First-principles data

tetragonal barium metatitanate in P4mm, tetragonal | SevenNet-l3i5+D3(BJ) (machine-learned potential) | energy relative to the Amm2 phase 1.45 meV per atom
cubic lead(II) zirconate | GGA-PBEsol | energy relative to the Amm2 phase 44.72 meV per atom
Hf2 La1 Na1 O6 in Fm-3m, cubic | GGA-PBE | energy relative to the Amm2 phase 81.90 meV per atom
Pb2ZrTiO6 in R3m | GGA-PBE (remark: doubtful: it includes the strain energy of another functional's geometry) | energy relative to the Amm2 phase -1.05 meV per atom
AuGa3 in I4/mmm | LDA (remark: doubtful: it includes the strain energy of another functional's geometry) | energy relative to the Amm2 phase 41.70 meV per atom
strontium zirconium trioxide in R3m, rhombohedral | GGA-PBE | energy relative to the Amm2 phase 0.19 meV per atom
Hf1 O6 Sr2 Ti1 in Amm2, orthorhombic, initial symmetry: Cm (No. 8) | PBEsol+U (remark: doubtful: it includes the strain energy of another functional's geometry) | energy relative to the Amm2 phase -0.03 meV per atom
Hf1 O6 Sr2 Zr1 in Amm2, orthorhombic, initial symmetry: Cm (No. 8) | GGA-PBEsol | energy relative to the Amm2 phase 0.00 meV per atom
SiSn in Fm-3m | GGA-PBEsol (remark: doubtful: it includes the strain energy of another functional's geometry) | energy relative to the Amm2 phase 4.01 meV per atom
Sr2ZrSnO6 in P4/mmm | MACE-MPA-0 (machine-learned potential) | energy relative to the Amm2 phase 0.31 meV per atom
cesium metaniobate in P4mm, tetragonal | GGA-PBE | energy relative to the Amm2 phase -60.41 meV per atom
Ba2 O6 Sn1 Ti1 in P4mm, tetragonal | PBEsol+U | energy relative to the Amm2 phase -7.43 meV per atom
NaLaZr2O6 in Fm-3m | MACE-MPA-0+D3(BJ) (machine-learned potential) | energy relative to the Amm2 phase 104.8 meV per atom
Mg1 O2 Zn1 in R-3m, rhombohedral | MACE-MPA-0 (machine-learned potential) | energy relative to the Amm2 phase 3.74 meV per atom
B2 CoFe | revPBE (remark: doubtful: it includes the strain energy of another functional's geometry) | energy relative to the Amm2 phase -54.75 meV per atom
tausonite (strontium titanium trioxide) | MACE-MPA-0 (machine-learned potential) | energy relative to the Amm2 phase 1.66 meV per atom
Ba1 O6 Sr1 Zr2 in P4/mmm, tetragonal | revPBE (remark: doubtful: it includes the strain energy of another functional's geometry) | energy relative to the Amm2 phase 0.23 meV per atom
O6 Sr2 Ti1 Zr1 in I4/m, tetragonal | LDA+U (remark: doubtful: it includes the strain energy of another functional's geometry) | energy relative to the Amm2 phase -55.50 meV per atom
tetragonal perovskite RbTaO3 in P4mm | GGA-PBEsol (remark: doubtful: it includes the strain energy of another functional's geometry) | energy relative to the Amm2 phase 1.81 meV per atom
Hg2 S1 Se1 in P4/mmm, tetragonal | r2SCAN+SOC (remark: doubtful: it includes the strain energy of another functional's geometry) | energy relative to the Amm2 phase -73.75 meV per atom
BaCaZr2O6 in Imm2 | MACE-MPA-0 (machine-learned potential) | energy relative to the Amm2 phase -33.07 meV per atom